First-principles data

PET-MAD-S 1.6 (machine-learned potential) gives the (110) face of orthorhombic Cu1 Sn4 (Ccce) (8.5 Å film) (remark: doubtful) a γ_surf of 0.5 J m-2. rSCAN gives the (010) face of monoclinic ordered Si₁.₅Ge₀.₅C (Cc) (10.1 Å film) (remark: doubtful: it includes the strain energy of another functional's geometry) a γ_surf of 1.5 J m-2. PBE gives the (101̄0) face of trigonal C1 Cr2 (P3̄m1) (9.7 Å film) (remark: doubtful: it includes the strain energy of another functional's geometry) a γ_surf of 3.1 J m-2. LDA predicts that the (112̄0) face of trigonal C2 Si1 Zr1 (P3m1) (5.0 Å film) (remark: doubtful: it includes the strain energy of another functional's geometry) has a γ_surf of 2.0 J m-2. PBEsol gives the (111) face of CaF2-type PtAl₂ (3.4 Å film) a γ_surf of 1.3 J m-2. LDA predicts that the (11-20) surface of 4H-ZnS (P63mc) (5.7 Å film) (remark: doubtful: it includes the strain energy of another functional's geometry) has a γ_surf of 0.7 J m-2. Experiment gives C1 Ta1 (phase not stated) a mean surface energy of 1.29 J/m² (1373 K). PBEsol predicts that the (112̄0) face of hexagonal C1 Ta1 (P6₃mc) (5.1 Å film) (remark: doubtful: it includes the strain energy of another functional's geometry) has a γ_surf of 2.3 J m-2. PET-OMat-S (machine-learned potential) predicts that the (100) surface of GaAlN2 (Pmn21) (9.4 Å film) has a γ_surf of 2.0 J m-2. SevenNet-l3i5 (machine-learned potential) predicts that the (101̄0) face of NiAs-type CrSb (3.4 Å film) has a γ_surf of 0.9 J m-2. When Mg (P63/mmc) is measured, the mean surface energy is 0.79 J/m². PET-OMat-S (machine-learned potential) gives the (0001) face of hcp Mg (P6₃/mmc) (10.3 Å film) a γ_surf of 0.5 J m-2. SCAN gives the (100) face of orthorhombic Cl1 K2 P1 Pb1 (Cmmm) (13.1 Å film) (remark: doubtful: it includes the strain energy of another functional's geometry) a γ_surf of 0.1 J m-2. r2SCAN predicts that the (010) face of orthorhombic Ga1 In2 P3 (Imm2) (6.1 Å film) has a γ_surf of 0.8 J m-2. PBEsol predicts that the (010) surface of TiNbGe2 (Cmmm) (7.0 Å film) has a γ_surf of 1.3 J m-2. PBE+D3(BJ) predicts that the (112̄0) face of rhombohedral La1 O2 Rb1 (R3̄m) (7.5 Å film) (remark: doubtful: it includes the strain energy of another functional's geometry) has a γ_surf of 0.9 J m-2. PBE predicts that the (001) surface of RuO2 (P42/mnm) (4.6 Å film) (remark: doubtful: it includes the strain energy of another functional's geometry) has a γ_surf of 2.0 J m-2. MACE-MPA-0 (machine-learned potential) gives the (110) face of tetragonal Ag1 Mg2 Pt1 (P4/mmm) (4.4 Å film) a γ_surf of 1.0 J m-2. PET-OMat-S (machine-learned potential) predicts that the (11-20) surface of HfMoN2 (P-6m2) (9.0 Å film) has a γ_surf of 1.4 J m-2. PBEsol gives the (110) face of tetragonal Fe1 Mn1 (P4/mmm) (3.4 Å film) (remark: doubtful) a γ_surf of 3.7 J m-2. revPBE+D3(BJ) predicts that the (100) face of tetragonal H1 La1 S1 (P4/nmm) (4.1 Å film) (remark: doubtful: it includes the strain energy of another functional's geometry) has a γ_surf of 1.2 J m-2. PBE gives the (112̄0) face of delafossite CuInO₂ (10.1 Å film) a γ_surf of 0.8 J m-2. PBEsol gives the (010) face of orthorhombic As2 Ga1 In2 Sb1 (Imm2) (19.3 Å film) a γ_surf of 0.6 J m-2. PET-OMat-S (machine-learned potential) predicts that the (112̄0) face of trigonal P2 Si1 Zn1 (P3m1) (7.6 Å film) has a γ_surf of 0.5 J m-2. MACE-MPA-0 (machine-learned potential) predicts that the (110) face of tetragonal Pb3 Se1 Te2 (I4/mmm) (9.5 Å film) has a γ_surf of 0.2 J m-2. PBE gives the (010) face of double perovskite MgLa₂TiO₆ (5.6 Å film) (remark: doubtful: it includes the strain energy of another functional's geometry) a γ_surf of 1.0 J m-2. PBE predicts that the (112̄0) face of wurtzite ZnO (P6₃mc) (9.9 Å film) has a γ_surf of 0.9 J m-2. SevenNet-l3i5 (machine-learned potential) predicts that the (001) face of cubic Lu1 N1 (Fm3̄m) (7.1 Å film) has a γ_surf of 1.2 J m-2. PBEsol predicts that the (110) face of cubic InN (7.1 Å film) has a γ_surf of 1.4 J m-2. r2SCAN predicts that the (100) surface of TiNiGe2 (Pmn21) (3.9 Å film) has a γ_surf of 1.1 J m-2. LDA predicts that the (110) surface of NaIn (Pm-3m) (10.7 Å film) (remark: doubtful: it includes the strain energy of another functional's geometry) has a γ_surf of 0.4 J m-2. PET-OMAD-S (machine-learned potential) predicts that the (010) face of orthorhombic ordered Ta₀.₅Nb₀.₅N (Pmc2₁) (17.2 Å film) has a γ_surf of 1.1 J m-2. PBEsol predicts that the (100) face of orthorhombic ordered Sn₀.₅Ge₀.₅O₂ (Cmmm) (16.3 Å film) (remark: doubtful: it includes the strain energy of another functional's geometry) has a γ_surf of 1.2 J m-2. SevenNet-l3i5 (machine-learned potential) gives the (010) face of monoclinic ordered Hf₀.₅Zr₀.₅O₂ (P2₁/m) (3.6 Å film) a γ_surf of 0.8 J m-2.